DFT results

a-Ga-Zn-O (cation ratio Ga:Zn = 5:1), Zn atom (bonded to 4 O; 3.62 Å from the defect) at an O vacancy holding one H (charge +1; as H on metal; the missing O was bonded to 3 Ga and 1 Zn; nearest metals Ga at 1.7 Å, Ga at 2.1 Å, Ga at 2.3 Å, Zn at 2.8 Å and Ga at 3.5 Å) / r2SCAN (remark: not checked against measurements; a learned potential made the glass; without the cell's charged background, about 0.2 eV higher per unit of positive charge; with the core hole its sign may differ) / initial-state Zn 1s binding-energy shift (relative to its element's mean in the defect-free film): 0.41 eV / initial-state Zn 1s binding-energy shift (relative to the same atom without the defect): 0.32 eV
cubic Co (Fm$\bar{3}$m), free-standing [111] NW (diameter 0.83 nm), 31 atoms per repeat / r2SCAN on rescaled PBEsol geometries (remark: a lower magnetic state may have been missed) / largest atomic magnetic moment: 2.01 μB / lowest atomic magnetic moment (negative if opposed to the largest): 1.88 μB / net sum of the atomic magnetic moments (per 31-atom cell): 59.92 μB
clean Ta(110), surface Ta atom (bonded to 10 Ta, and to 2 Cl of the adsorbate; 0.2 Å above the adsorbate-free surface's top heavy atom; one of 2 alike) beside the adsorbed product of the step TiCl3* → TiCl2* + Cl* (earlier: TiCl4 dissociates at its bond to Cl), coverage 0.81 per nm² / r2SCAN ΔSCF on r2SCAN+rVV10 geometries (remark: its lab check passed, but had no case like this; may be in another magnetic state; the product may have lower forms) / core-level Ta 4f7/2 binding energy (from the Fermi level, calibrated to one measured line): 22.36 eV / core-level Ta 4f7/2 binding-energy shift (relative to the substrate's own line): 0.80 eV / initial-state part of the Ta 4f7/2 shift (relative to the substrate's own line): 0.92 eV / final-state (screening) part of the Ta 4f7/2 shift (relative to the substrate's own line): -0.12 eV
hydroxylated ($\bar{1}$11) face of monoclinic-phase HfO$_2$ with singly coordinated OH at 2.3 nm⁻² and bridging OH at 2.3 nm⁻², band of the Ru-C stretch of CH bonded to two C and Ru (2 modes per cell) at the reacting site after the step O-H* + Ru(EtCp)(dmpd) → O-Ru(EtCp)* + Hdmpd (dmpd = 2,4-dimethylpentadienyl), 1.3 nm² cell / rev-vdW-DF2 (remark: not checked against measurements; the product may have lower forms) / infrared intensity (per cell, field normal to the surface): 2.6 km/mol
Ti_Ru substitutional defect at the Σ7 (321)[$\bar{1}$11] symmetric tilt GB in RuAl (CsCl type), one solute atom per 1.00 nm² / r2SCAN (remark: not checked against measurements; the host has moments that may be an artifact) / Rice-Wang change in the work of separation per solute atom (negative if embrittling) (solute left where the cleavage finds it): 0.13 eV / change in the work of separation per area (solute left where the cleavage finds it): 0.02 J/m² / free-surface segregation energy from a substitutional site in bulk RuAl (negative if bound) (solute left where the cleavage finds it): -0.47 eV
near-interface interstitial O atom in the Al$_2$O$_3$-on-GaN(0001) stack, 0.0 Å into the GaN from interface 2, the N face, (000-1), of GaN against Al2O3, bonded to 3 Ga at charge +2, bonded to 3 Al at charge -2, Fermi level at the VBM of GaN, against O2 molecules / r2SCAN (remark: one site in one model; its depth differs with its charge; not checked against measurements) / formation energy (charge -2): 2.66 eV
N$_2$H$_4$(ads) → NH$_2$NH(ads) + H(ads) on MeCp-covered Rh(211) (1.7 MeCp/nm²), 1.78 nm² cell / harmonic transition-state theory on r2SCAN+rVV10//rev-vdW-DF2 (remark: the same calculation in rev-vdW-DF2 missed its lab check on clean surfaces' barriers; the layer has a lower arrangement that the search missed; the slab's lower magnetic state isn't used) / log10 of the forward rate constant in s⁻¹ (200 °C): 7.8 / log10 of the forward rate constant in s⁻¹ (300 °C): 8.8 / log10 of the forward rate constant in s⁻¹ (400 °C): 9.5 / log10 of the backward rate constant in s⁻¹ (300 °C, per site at unit coverages): 2.7
amorphous Ga-Zn oxide (Ga:Zn = 2:1), O atom (bonded to 2 Ga and 1 Zn; 2.56 Å from the defect) at an O vacancy (charge +2; the missing O was bonded to 3 Ga; nearest metals Ga at 2.1 Å, Ga at 2.1 Å, Ga at 2.6 Å, Ga at 2.8 Å and Zn at 2.9 Å) / r2SCAN (remark: such values missed their lab check; a learned potential made the glass) / quadrupole coupling C_Q of ¹⁷O: 4.81 MHz / field-gradient asymmetry η: 0.61